## interstitially incorporated Pd in amorphous Ta₇₅Si₂₅, starting positions at the largest voids, after relaxation, mean over sites
r2SCAN results
remark: not checked against measurements; a learned potential made the glass
dissolution energy relative to bulk Pd: 0.66 eV

## Be-doped AlSb (F-43m, 6.25% of Al sites substituted, 1.1×10²¹ cm⁻³), ordered neutral dopants, r2SCAN+rVV10 lattice parameters of the pristine host, spin-orbit coupling neglected
r2SCAN results
remark: not checked against measurements
v_doped/v_undoped (band velocity at the Fermi surface, supercell folding corrected): 1.01
spectral weight of the band crossing EF after unfolding: 96 %
Be-derived fraction of the band at the Fermi level EF: 1.6 %
site-projected band weight at the Fermi surface (replaced atom, before doping): 0.9 %

## gaseous InMe2, name: dimethylindium
binary-encounter-Bethe (BEB) theory on Hartree-Fock orbitals with an ωB97M-V threshold results
remark: this method missed its lab check
maximum total electron-impact ionization cross section: 10.7 Å²

## the reactant complex of the gas-phase insertion MoCp2Cl2 + SiH2 → Mo(SiH2Cl)Cp2Cl, singlet
ωB97X-D3(BJ) results
scissile Mo–Cl bond distance: 2.47 angstrom
Mayer bond index of the Mo-Cl bond that the reaction cleaves: 0.73
r(Mo–Si) for the bond made in the reaction: 3.76 angstrom
Mayer bond order of the Mo–Si bond formed in the reaction: 0.06
r(Si–Cl) for the bond made in the reaction: 2.33 angstrom
Mayer bond order of the Si–Cl bond formed in the reaction: 0.62